Computed values

Q: What does r2SCAN+rVV10 give for initially bare Si0.5Ge0.5(100), with buckled dimers (p(2×2)), after adsorbing 9.8 F per nm² (1.23 nm² slab cell) (remark: a rebuilt layer, which a real surface needn't reach; from a provisional projection; one random arrangement of the alloy)?
A: The mean F-Si ICOHP for added fluorine bonded to 1 Si is -8.56 eV and the average F–Si ICOBI of added F atoms coordinated to 1 Si is 0.68.